Computed values

Crystal	Case	Functional	Remark	Result
(101)-oriented α-cristobalite SiO₂ with 4.9 × 10¹⁴ surface OCH₃ groups/cm²	surface O atom (bonded to H and Si; donating an H bond to S; 1.3 Å below the adsorbate-free surface's top heavy atom) beside reacted EtSH (split into C3H8S (with CH3 from the slab, with no bond to the surface) and H (on O)), surface coverage 0.61 nm⁻²	r2SCAN+rVV10	other products may be lower	interatomic distance between bonded O and H atoms 0.98 Å; interatomic distance between bonded O and Si atoms 1.61 Å; H-bond distance between its own H and the accepting S atom 2.12 Å
hydroxylated β-Ga2O3(010), with 5.8 terminal OH and 5.8 bridging OH per nm²	O atom (in HOZn; bonded to H and Zn, and to Ga of the surface; accepting an H bond from O) of the adsorbed product of the step O-ZnEt* + H2O → O-Zn(OH)* + C2H6 (earlier: ZnEt2 binds at O-H and loses Et as C2H6), coverage 0.73 per nm²	r2SCAN+rVV10	the product may have lower forms	interatomic distance between bonded O and H atoms 0.96 Å; interatomic distance between bonded O and Zn atoms 1.94 Å; bond length between adsorbate O and surface Ga 2.05 Å; H-to-acceptor distance in the hydrogen bond received from oxygen 2.17 Å; height z (z = 0 at the top heavy atom of the adsorbate-free surface) -0.2 Å
hydroxylated wurtzite ZnO(0001) with a bridging OH density of 5.6 × 10¹⁴ cm⁻²	surface O atom (bonded to H and Zn, and to Zn of the adsorbate; donating an H bond to O; 0.6 Å above the adsorbate-free surface's top heavy atom) beside intact adsorbed ZnEt2, surface coverage 0.92 nm⁻²	r2SCAN+rVV10	the slab has an unscreened polarization field; at best metastable, as a reacted form is lower; a bond of the surface opens	interatomic distance between bonded O and H atoms 1.00 Å; interatomic distance between bonded O and Zn atoms 1.96 Å; surface–adsorbate O–Zn bond length 1.91 Å; H-bond distance between its own H and the accepting O atom 1.71 Å
hydroxylated monoclinic HfO2(001), with 7.6 bridging OH per nm²	O atom (in C4H13HfN2O; bonded to H and Hf, and to Hf of the surface) of the adsorbed product of the step O-Hf(NMe2)3* + H2O → O-Hf(NMe2)2(OH)* + HNMe2 (earlier: Hf(NMe2)4 binds at O-H and loses NMe2 as HNMe2), coverage 0.95 per nm²	r2SCAN+rVV10	the product may have lower forms	interatomic distance between bonded O and H atoms 0.96 Å; interatomic distance between bonded O and Hf atoms 2.09 Å; bond length between adsorbate O and surface Hf 2.21 Å; height z (z = 0 at the top heavy atom of the adsorbate-free surface) 0.9 Å
pristine MgO(100)	surface O atom (bonded to H and 5 Mg; donating 2 H bonds to O; level with the adsorbate-free surface's top heavy atom) beside reacted hexafluoroacetylacetone (enol) (split into C5HF6O2 (on Mg) and H (on O)), surface coverage 0.71 nm⁻²	r2SCAN+rVV10	other products may be lower	interatomic distance between bonded O and H atoms 0.98 Å; shortest O–Mg bond 2.19 Å; length of the longest oxygen–magnesium bond 2.25 Å; H-to-acceptor separation in the shortest hydrogen bond donated to oxygen 1.95 Å